crystal, system, theory, remark, initial-state O 1s binding-energy shift (relative to its element's mean in the defect-free film) [eV], initial-state O 1s binding-energy shift (relative to the same atom without the defect) [eV]
amorphous InGaZnO4 cooled from the melt at 270 K/ps, "O atom (bonded to 2 In and 1 Zn; 3.73 Å from the defect) at an O vacancy (charge 0; the missing O was bonded to 2 In and 1 Zn; nearest metals Zn at 1.7 Å, In at 1.8 Å, In at 2.3 Å, Ga at 3.2 Å and Ga at 3.2 Å)", r2SCAN, not checked against measurements; a learned potential made the glass; with the core hole its sign may differ, -0.70, -0.29